## LaYTa2O8 in #3
SevenNet-l3i5+D3(BJ) (machine-learned potential) results
K0: 139 GPa